We ran one-shot HSE06 on r²SCAN+rVV10 orbitals and geometries on an unsupported (001) nanosheet comprising 6 cationic layers of m-ZrO2 (P21/c) (2×1 cell, bare, 1 Hf_Zr per 54 Å² cell, dopants in the middle layers) (remark: not checked against measurements; the k-mesh can miss a band edge) and found that its IP (average of both sides) is 8.86 eV, its electron affinity E_vac − E_C (avg. of both sides) is 3.34 eV and its calculated E_g (counting any surface states) is 5.5 eV.

When an unsupported (011) nanosheet comprising 7 cationic layers of orthorhombic Pbcn-ZrO2 (indices based on a 5.0 × 5.6 × 5.2 Å unit cell, bare surfaces) is calculated with HSE06 on r²SCAN+rVV10 geometries (remark: this method missed its lab check; the Pbcn crystal isn't quite a minimum; it may have no barrier to the lower form; only metastable; the k-mesh can miss a band edge), the ionization energy from the bulk VBM averaged over both surfaces is 7.12 eV.